Within HSE06 + one-dimensional multiphonon theory, a missing N atom (VN) in hexagonal gallium(III) nitride (net spin 1 μB at charge +2 and 0 μB at charge +1) (remark: one charge is never the lowest (negative U); depends on where the coupling is taken; such values missed their lab check badly, and real capture can be far faster) is found to have a direct multiphonon capture cross-section at 300 K (hole capture at charge +1) of 5.2e-20 cm², a direct multiphonon capture cross-section at 150 K (hole capture at charge +1) of 4.6e-21 cm², a direct multiphonon capture cross-section at 450 K (hole capture at charge +1) of 1.5e-19 cm², a direct multiphonon capture coefficient at 300 K (hole capture at charge +1) of 5.2e-13 cm³/s and an activation energy of the capture cross-section near 300 K (hole capture at charge +1) of 0.08 eV. [Ba(C₂H₄O₇P₂)(H₂O)₆]²⁻ in aqueous solution (distorted capped square antiprismatic, singlet, ligand bound by 3 phosphoryl O, protonated at alcohol O; ligand, in any protonation state: 1-hydroxyethane-1,1-diphosphonate) was studied in ωB97M-V/SMD//B3LYP-D4 with no outer waters, where its HOMO energy equals -8.884 eV, its LUMO energy (may be a diffuse state) equals 0.395 eV, its continuum solvation energy equals -1245.7 kJ/mol and its dipole moment (about the center of mass) equals 44.32 D. Within r2SCAN+rVV10, the reaction O-[C3H9Si]* + Mo(NMe2)4 → O-Mo(NMe2)3* + [C3H9Si]NMe2 (Mo(NMe2)4 = tetrakis(dimethylamido)molybdenum) at a full inhibitor layer of (dimethylamino)trimethylsilane (bound by SiMe3(NMe2) + H* → SiC3H9* + C2H7N; 2.7 per nm²) on amorphous Al₂O₃ surface bearing 7.2 OH groups per nm² (1.11 nm² cell) (remark: one patch of a glass that a learned potential made; the slab has a lower form) is found to have a reacting Si-N distance at the transition state of 2.26 Å, a reacting Mo-O distance at the transition state of 2.71 Å, a reacting Si-O distance at the transition state of 1.73 Å and a reacting Mo-N distance at the transition state of 2.14 Å. Within transition-state theory on r2SCAN+rVV10, MoO2Cl2 adsorbed on a full inhibitor layer of pyridine (bound by pyridine → C5H4N* + ½ H2; 4.7 per nm²) on clean Cu(111) surface (1.48 nm² cell) (remark: not checked against measurements; the adsorbed precursor is ionized, so this holds only at about one per cell; with estimated vibrations) is found to have a Arrhenius activation energy of molecular desorption (400 °C) of 1.10 eV, a log10 of the prefactor of molecular desorption in s⁻¹ (400 °C) of 16.4, a log10 of the rate constant of molecular desorption in s⁻¹ (250 °C) of 5.8, a log10 of the rate constant of molecular desorption in s⁻¹ (400 °C) of 8.2 and a log10 of the rate constant of molecular desorption in s⁻¹ (550 °C) of 9.7. Within r2SCAN+rVV10, rock-salt MgO ((001) film clamped to the lattice of NbN, space group I4/mmm) (remark: not checked against measurements) is found to have a strain energy relative to the stress-free cell of 93.3 meV per formula unit, a mean in-plane stress (positive if tensile) of 13.7 GPa and an imposed biaxial strain (positive if tensile) of 5.20 %. Within r²SCAN, an O atom (bonded to 1 In, 1 Ga and 2 Zn at 1.86 to 2.25 Å) in amorphous InGaZnO4 (defect-free, quenched sample 1) (remark: such values missed their lab check; a learned potential made the glass) is found to have a quadrupole coupling C_Q of ¹⁷O of 2.65 MHz and a field-gradient asymmetry η of 0.25. (1-ethyl-1,4-cyclohexadiene)(ethylbenzene)ruthenium adsorbed on a full inhibitor layer of aniline (bound by aniline → C6H6N* + ½ H2; 4.5 per nm²), less one molecule per cell, on bare TiN(100) slab (1.78 nm² cell, gas at 10 Pa) was studied in transition-state theory on rev-vdW-DF2//r2SCAN+rVV10 (remark: not checked against measurements; its electronic state is in doubt; with estimated vibrations), where its log10 of the equilibrium fractional coverage by the intact molecule, ignoring reactions (250 °C) equals -8.8. gaseous SeH(OiPr) (name: hydrido(isopropoxo)selenium) was studied in binary-encounter-Bethe (BEB) theory on Hartree-Fock orbitals with an ωB97M-V threshold (remark: not checked against measurements), where its total electron-impact ionization cross section at 70 eV equals 13.5 Å², its total electron-impact ionization cross section at 100 eV equals 13.1 Å², its total electron-impact ionization cross section at 200 eV equals 10.4 Å², its total electron-impact ionization cross section at 500 eV equals 6.10 Å² and its total electron-impact ionization cross section at 1000 eV equals 3.69 Å². Within r2SCAN+rVV10, the polar Pca2₁ phase of Hf₀.₅Zr₀.₅O₂ with 12.5 cat.% Ce ((111) film at 0% biaxial strain, one quasi-random Hf14Zr14Ce4O64 cell) is found to have a mean Born effective charge of Ce of 5.53 e, a mean Born effective charge of Hf of 5.31 e, a mean Born effective charge of Zr of 5.39 e and a mean Born effective charge of O of -2.69 e. the gas-phase reaction Sc(MeCp)3 → Sc(cyclo[C(CH2)CHCHCHCH])(MeCp) + MeCpH (MeCpH: 1-methylcyclopentadiene) was studied in ωB97M-V//PBE0-D3(BJ) (remark: this method missed its lab check on main-group barriers; the saddle lies below the separated products; a bond opens before this saddle, over an unknown barrier), where its activation enthalpy at 298 K (one step) equals 187.7 kJ/mol. Interstitial Na in GaAl7N8 (Cm) (an ordered alloy) was studied in r²SCAN (remark: this charge state isn't settled), where its Bader charge of the Na atom (defect charge -1) equals 0.77 e. The reaction Y(C2H5)* + 2 F* → Y vacancy + YF2(C2H5)(g) at a top Y atom (originally bonded to 8 F) on YF3(010) (1.66 nm² cell) was studied in rev-vdW-DF2//r2SCAN+rVV10 (remark: not checked against measurements), where its desorption energy of the etch product equals 5.41 eV. The reaction O-H* + (O)2InMe* → (O)3In* + CH4 (later ligand exchange; following O-H* + InMe3 → O-InMe2* + CH4 and then O-H* + O-InMe2* → (O)2InMe* + CH4; the grafted In is bonded to two O of the surface) on amorphous SiO₂ with 4.1 OH groups per square nanometer (1.45 nm² cell) was studied in HSE06-D3(BJ)//r2SCAN+rVV10 (remark: r2SCAN+rVV10 missed its lab check on barriers; may be largely strain; one patch of a glass that a learned potential made), where its activation barrier (from the start of the path) equals 1.44 eV and its overall barrier (largest rise from any state to a later one, desorption included) equals 1.50 eV. An O atom (bonded to 1 In and 3 Zn; 2.52 Å from the defect) at interstitial H (charge -1; as H on metal; nearest metals Zn at 1.6 Å, Zn at 1.7 Å, In at 2.9 Å, In at 3.1 Å and Zn at 3.3 Å) in amorphous indium gallium zinc oxide with an atomic ratio of In:Ga:Zn = 2:1:3 was studied in r²SCAN (remark: such values missed their lab check; a learned potential made the glass; usually not the lowest form at this charge), where its quadrupole coupling C_Q of ¹⁷O equals -2.99 MHz and its field-gradient asymmetry η equals 0.51. Within rev-vdW-DF2, the band of the rock of CH3 bonded to Si (the highest in wavenumber of 3 such; 2 modes per cell) at the reacting site after the step N-H* + SiMe3Cl → N-SiMe2Cl* + CH4 on β-Si3N4(0001) with 6.0 NH2 and 6.0 NH per nm² (1.5 nm² cell) (remark: not checked against measurements; the product may have lower forms) is found to have an infrared intensity (per cell, field normal to the surface) of 2.6 km/mol. Within r²SCAN, an O atom (bonded to 1 In, 1 Ga and 1 Zn at 1.83 to 2.12 Å) in amorphous indium gallium zinc oxide with an atomic ratio of In:Ga:Zn = 2:1:1 (defect-free, quenched sample 2) (remark: such values missed their lab check; a learned potential made the glass) is found to have a quadrupole coupling C_Q of ¹⁷O of 4.95 MHz and a field-gradient asymmetry η of 0.59. The ligand transfer F* + HCOOH → HCOO* + HF, which hands HCOO to a top Zn atom (originally bonded to 4 F and 1 O) on fluorinated (10-10) facet of wurtzite-phase ZnO carrying 11.9 F per square nanometre (1.34 nm² cell) was studied in transition-state theory on RPBE//r2SCAN+rVV10 (remark: r2SCAN+rVV10 missed its lab check on barriers; a lower path may exist; the products lie above the transition state; the surface is metastable, as it has a lower form), where its log10 of the rate of crossing the barrier in s⁻¹ (from the gas at 1 Torr, per free site, 250 °C) equals -4.8 and its log10 of the rate of crossing the barrier in s⁻¹ (from the gas at 1 Torr, per free site, 350 °C) equals -4.0. the Al[CH₃CH(CH₂)CH₃]2I adsorbate on the Al-terminated Al₃Ti(110) slab was studied in detailed balance with unit sticking on optB88-vdW//rev-vdW-DF2 (remark: the same calculation in rev-vdW-DF2 missed its lab check on binding energies; some starts fell apart, so it may be short-lived), where its log10 of the desorption rate constant in s⁻¹ (200 °C) equals 3.6, its log10 of the desorption rate constant in s⁻¹ (300 °C) equals 6.2 and its log10 of the desorption rate constant in s⁻¹ (400 °C) equals 8.0. Within rev-vdW-DF2 on r2SCAN+rVV10 geometries, Ru adatom on freestanding pristine 1H-MoS₂ monolayer, biaxially stretched by 4% (remark: the same calculation in r2SCAN+rVV10 missed its lab check) is found to have a binding energy (at its deepest site, against the free atom, positive if bound) of 3.70 eV and an energy relative to the free atom (at the transition state for passing through) of -2.45 eV. Within r2SCAN ΔSCF, an O atom (neighbours Ga at 1.85 Å (which has 4 O), Ga at 1.86 Å (4 O), Ga at 1.92 Å (4 O); 2.78 Å from the defect) at an O vacancy holding one H (charge +1; as H on metal; the missing O was bonded to 2 Ga and 2 Zn; nearest metals Ga at 1.9 Å, Zn at 2.0 Å, Zn at 2.3 Å, Ga at 2.4 Å and Ga at 3.2 Å) in amorphous Ga-Zn oxide (Ga:Zn = 5:1) (remark: not checked against measurements; a learned potential made the glass; without the cell's charged background, about 0.2 eV higher per unit of positive charge) is found to have a core-level O 1s binding-energy shift (relative to its element's mean in the defect-free film) of 1.08 eV. Within a collision-limit estimate on ωB97M(2)//PBE0-D3(BJ), the gas-phase reaction [Y(vinyl)3]2 → 2 Y(vinyl)3 (remark: not checked against measurements) is found to have a log10 of an upper bound on the high-pressure rate constant in s⁻¹ (200 °C) of -2.9, a log10 of an upper bound on the high-pressure rate constant in s⁻¹ (300 °C) of 1.1 and a log10 of an upper bound on the high-pressure rate constant in s⁻¹ (400 °C) of 3.8. An In atom (bonded to 5 O; 2.88 Å from the defect) at an O vacancy holding two H (charge +2; as one H on metal and a hydroxyl; the missing O was bonded to 2 In, 1 Ga and 1 Zn; nearest metals Ga at 1.8 Å, In at 2.2 Å, Zn at 2.5 Å, In at 2.5 Å and In at 3.6 Å) in amorphous indium gallium zinc oxide with an atomic ratio of In:Ga:Zn = 2:3:1 was studied in r²SCAN (remark: such values missed their lab check, which had only other elements; a learned potential made the glass; the sign means little, as η is near 1), where its quadrupole coupling C_Q of ¹¹⁵In equals -76 MHz and its field-gradient asymmetry η equals 0.97. perovskite-type CaZrO₃ ((001) film at +2% biaxial strain, space group P21/m, pseudocubic axes a ≤ b) was studied in PBEsol (remark: the same calculation in r2SCAN+rVV10 missed its lab check; r2SCAN+rVV10 missed a lab check of how strain shifts anatase's soft mode), where its soft-mode frequency along a equals 103 cm-1, its soft-mode frequency along b equals 58 cm-1, its soft-mode frequency along c equals 162 cm-1, its soft-mode share of the ionic permittivity along a equals 0.39, its soft-mode share of the ionic permittivity along b equals 0.82 and its soft-mode share of the ionic permittivity along c equals 0.11. N at an interstitial site (Nᵢ) in c-boron phosphide (charge +1, no free-carrier scattering) was studied in PBEsol (partly with r2SCAN force constants) + T-matrix and Boltzmann transport (remark: the same calculation in r2SCAN missed its lab check on dopants that give free carriers; from a small supercell, whose images affect the defect strongly), where its threshold defect concentration (lowering the lattice thermal conductivity at 300 K by 10%) equals 2e+18 cm⁻³ and its threshold defect concentration (lowering the lattice thermal conductivity at 300 K by 50%) equals 3.8e+19 cm⁻³. Within HSE06 on r2SCAN geometries, an In atom (bonded to 6 O; 3.24 Å from the defect) at interstitial H (charge -1; as a hydroxyl; nearest metals In at 2.7 Å, In at 2.8 Å, In at 2.9 Å, In at 3.0 Å and In at 3.1 Å) in amorphous-phase In₂O₃ (remark: such values missed their lab check, which had only other elements; a learned potential made the glass; it may ionize in a larger cell; metals trap two of the electrons, and in HSE06 such forms are almost never as stable as charge +1) is found to have a quadrupole coupling C_Q of ¹¹⁵In of 95 MHz. Within harmonic transition-state theory on r2SCAN+rVV10//rev-vdW-DF2, CH₂CH(ads) → C₂H₂(ads) + H(ads) on Al-terminated RuAl(100) (remark: the same calculation in rev-vdW-DF2 missed its lab check on barriers) is found to have a log10 of the forward rate constant in s⁻¹ (200 °C) of -0.2, a log10 of the forward rate constant in s⁻¹ (300 °C) of 1.8, a log10 of the forward rate constant in s⁻¹ (400 °C) of 3.3 and a log10 of the backward rate constant in s⁻¹ (300 °C, per site at unit coverages) of 7.3. Within HSE06, charge-compensated Ca-doped tetragonal HfO₂ (P42/nmc) with Ca on 9.38% of cation sites and vacancies on 4.69% of O sites (stress-free, one quasi-random Hf29Ca3O61 cell) (remark: not checked against measurements; the tetragonal cell is distorted, and is tetragonal only on average; nearer to cubic than to tetragonal) is found to have a calculated band gap (counting any defect levels) of 5.80 eV. solid Zn(tmeda)(C3H9SSi)2 (C3H9SSi has SMILES C[Si](C)(C)[S-]) (molecular crystal, space group C2/c, 6 formula units per primitive cell, an ordered model of a disordered crystal) was studied in rev-vdW-DF2, where its density equals 1.258 g/cm³ and its lattice constant along the unique axis equals 14.178 Å. SiH₂F(ads) → SiHF(ads) + H(ads) on Si-terminated Mo₃Si(110) was studied in optB88-vdW//rev-vdW-DF2 (remark: not checked against measurements), where its reaction energy (each species adsorbed separately) equals 0.23 eV. The etch step (*Ge)(*Si)Si(OH)2 + H2O(g) → (*Si)Si(OH)3 + *GeH (H2O breaking the Si-Ge back bond; once the site has reacted with 1 H2O) on (2×1)-reconstructed Si₀.₅Ge₀.₅(100) surface with each dimer atom terminated by one hydrogen atom (at the Si that starts bonded to O at 1.64, O at 1.65, Si at 2.36 and Ge at 2.40 Å, whose 2.40 Å bond breaks, 1.22 nm² cell) was studied in r2SCAN+rVV10 (remark: one random arrangement of the alloy), where its zero-point correction to the activation barrier (from the adsorbed state) equals -0.01 eV, its zero-point correction to the transition-state energy (relative to the separated reactants) equals 0.09 eV, its zero-point correction to the adsorption energy before reaction equals 0.1 eV and its zero-point correction to the reaction energy (from the separated reactants to the product) equals 0.02 eV. Within ωB97M-V/C-PCM//B3LYP-D4, the aqueous cleavage of the Si-O bond of SiF2-O in the ring SiF2O(SiH2O)3 (a cluster model of SiO2) by HF with H3O⁺ (3 further explicit waters, etchant at 1 mol/L, its parts already together, associative path) (remark: this method missed its lab check) is found to have a Gibbs energy of the reactant complex relative to the separated reactants (25 °C) of 43.6 kJ/mol, a Gibbs energy of the first transition state relative to the separated reactants (Si-F forms and H transfer, 25 °C) of 74.4 kJ/mol, a Gibbs energy of the first intermediate relative to the separated reactants (adduct, 25 °C) of 64.8 kJ/mol, a Gibbs energy of the second intermediate relative to the separated reactants (adduct, 25 °C) of 59.1 kJ/mol, a Gibbs energy of the third intermediate relative to the separated reactants (adduct, 25 °C) of 60.3 kJ/mol and a Gibbs energy of the product complex relative to the separated reactants (25 °C) of 55.6 kJ/mol. Within rev-vdW-DF2, subsurface interstitial H under the stepped Ru(10-15) surface (1.0 H atoms/nm², most stable site 2.15 to 4.3 Å deep) is found to have a height of H above the clean surface's top atoms of -5.14 Å, a distance from H to the nearest Ru of 1.93 Å and a Bader charge of H of -0.17 e.